{"formula": "Bi4AsO4I", "sg": "C2/m", "case": "+0.75% uniaxial strain along [001]", "xc": "r2SCAN", "strain-induced change in total energy [meV atom⁻¹]": 0.280, "longitudinal stress in uniaxial tension (+) or compression (−) [GPa]": 0.582}
{"formula": "Sn4Au2NiCo", "sg": "C2/m", "case": "-3% biaxial strain parallel to (001)", "xc": "SevenNet-l3i5 (machine-learned potential)", "strain-induced change in total energy [meV atom⁻¹]": 10.71, "average in-plane normal stress (+ tensile, − compressive) [GPa]": -2.869}
{"formula": "B2 RhFe", "case": "-3% biaxial strain parallel to (001)", "xc": "PET-OMat-S (machine-learned potential)", "strain-induced change in total energy [meV atom⁻¹]": 5.572, "average in-plane normal stress (+ tensile, − compressive) [GPa]": -2.484}
{"formula": "SnPbF4", "sg": "C222_1", "case": "-1% biaxial strain parallel to (010)", "xc": "PBEsol", "strain-induced change in total energy [meV atom⁻¹]": 1.220, "average in-plane normal stress (+ tensile, − compressive) [GPa]": -0.983}
{"formula": "NbZrPb2O6", "sg": "P4/mmm", "case": "under uniaxial strain of -2.25% in the [001] direction", "xc": "MACE-MPA-0 (machine-learned potential)", "strain-induced change in total energy [meV atom⁻¹]": 5.291, "longitudinal stress in uniaxial tension (+) or compression (−) [GPa]": -5.458}
{"formula": "CeTh2O6", "sg": "Immm", "case": "under uniaxial strain of +0.8% in the [001] direction", "xc": "MACE-MPA-0 (machine-learned potential)", "strain-induced change in total energy [meV atom⁻¹]": 0.540, "longitudinal stress in uniaxial tension (+) or compression (−) [GPa]": 1.494}
{"formula": "HgZnS2", "sg": "P3m1", "case": "+2% biaxial strain in the (11-20) plane", "xc": "r2SCAN", "strain-induced change in total energy [meV atom⁻¹]": 6.153, "average in-plane normal stress (+ tensile, − compressive) [GPa]": 2.192}
{"formula": "TiNbN2", "sg": "P4/mmm", "case": "+1.5% biaxial strain in the (001) plane", "xc": "PET-MAD-S 1.6 (machine-learned potential)", "strain-induced change in total energy [meV atom⁻¹]": 8.490, "average in-plane normal stress (+ tensile, − compressive) [GPa]": 8.548}
{"formula": "TiZrHf2O8", "sg": "Pm", "case": "under uniaxial strain of +1.6% in the [010] direction", "xc": "PBEsol", "strain-induced change in total energy [meV atom⁻¹]": 1.658, "longitudinal stress in uniaxial tension (+) or compression (−) [GPa]": 3.234}
{"formula": "Ge3C", "sg": "P-4m2", "case": "+3.6% shear deformation between [100] and [001]", "xc": "PET-OMat-S (machine-learned potential)", "strain-induced change in total energy [meV atom⁻¹]": 4.913, "shear component of the stress tensor [GPa]": 2.519}
{"formula": "Ga6SbAs5", "sg": "P3m1", "case": "+4.5% biaxial strain parallel to (11-20)", "xc": "MS2", "strain-induced change in total energy [meV atom⁻¹]": 40.73, "average in-plane normal stress (+ tensile, − compressive) [GPa]": 5.846}
{"formula": "ZnMgF4", "sg": "Cmmm", "case": "-2.25% biaxial strain in (001), no Poisson relaxation", "xc": "PBE+D4", "strain-induced change in total energy [meV atom⁻¹]": 7.803, "average in-plane normal stress (+ tensile, − compressive) [GPa]": -5.329}
{"formula": "Sn2SSe3", "sg": "P-3m1", "case": "-1.5% biaxial strain in the (0001) plane", "xc": "MACE-MPA-0+D3(BJ) (machine-learned potential)", "strain-induced change in total energy [meV atom⁻¹]": 4.657, "average in-plane normal stress (+ tensile, − compressive) [GPa]": -2.066}
{"formula": "spinel Ti2LiO4", "case": "+1.5% biaxial strain parallel to (001)", "xc": "MACE-MPA-0 (machine-learned potential)", "strain-induced change in total energy [meV atom⁻¹]": 2.746, "average in-plane normal stress (+ tensile, − compressive) [GPa]": 2.682}
{"formula": "Cu5AuI6", "sg": "P3m1", "case": "+2% biaxial strain parallel to (11-20)", "xc": "GFN1-xTB (tight binding)", "strain-induced change in total energy [meV atom⁻¹]": 5.670, "average in-plane normal stress (+ tensile, − compressive) [GPa]": 1.486}
{"formula": "Ni2PdFe3", "sg": "C2/m", "case": "-2% biaxial strain parallel to (001)", "xc": "PET-OMat-S (machine-learned potential)", "strain-induced change in total energy [meV atom⁻¹]": 8.634, "average in-plane normal stress (+ tensile, − compressive) [GPa]": -5.740}
{"formula": "HgCdSSe", "sg": "P3m1", "case": "-1% biaxial strain parallel to (0001)", "xc": "LDA", "strain-induced change in total energy [meV atom⁻¹]": 1.560, "average in-plane normal stress (+ tensile, − compressive) [GPa]": -0.944}
{"formula": "TaNbN2", "sg": "P-6m2", "case": "-1% biaxial strain parallel to (0001)", "xc": "PET-OMAD-S (machine-learned potential)", "strain-induced change in total energy [meV atom⁻¹]": 4.028, "average in-plane normal stress (+ tensile, − compressive) [GPa]": -6.331}
{"formula": "HgCdS2", "sg": "P3m1", "case": "+2.4% biaxial strain in (10-10), no Poisson relaxation", "xc": "PET-MAD-S 1.6 (machine-learned potential)", "strain-induced change in total energy [meV atom⁻¹]": 10.98, "average in-plane normal stress (+ tensile, − compressive) [GPa]": 2.722}
{"formula": "Zn2Cd4S3Se3", "sg": "P3m1", "case": "+4.5% shear deformation between [11-20] and [0001]", "xc": "Stillinger-Weber (force field)", "strain-induced change in total energy [meV atom⁻¹]": 4.954, "shear component of the stress tensor [GPa]": 1.460}
{"formula": "33R-SiC", "sg": "R3m", "case": "under uniaxial strain of -1% in the [1-100] direction", "xc": "Tersoff (force field)", "strain-induced change in total energy [meV atom⁻¹]": 1.459, "longitudinal stress in uniaxial tension (+) or compression (−) [GPa]": -4.519}
{"formula": "TiNb2TaC4", "sg": "P2/m", "case": "+3% uniaxial strain along [100]", "xc": "MACE-MPA-0 (machine-learned potential)", "strain-induced change in total energy [meV atom⁻¹]": 14.00, "longitudinal stress in uniaxial tension (+) or compression (−) [GPa]": 13.42}
{"formula": "PbSnSSe", "sg": "R3m", "case": "+2.25% shear strain between [1-100] and [0001]", "xc": "PBE", "strain-induced change in total energy [meV atom⁻¹]": 1.131, "shear component of the stress tensor [GPa]": 0.674}
{"formula": "GeSi3", "sg": "R3m", "case": "-1.5% biaxial strain parallel to (0001)", "xc": "PBEsol", "strain-induced change in total energy [meV atom⁻¹]": 6.109, "average in-plane normal stress (+ tensile, − compressive) [GPa]": -3.170}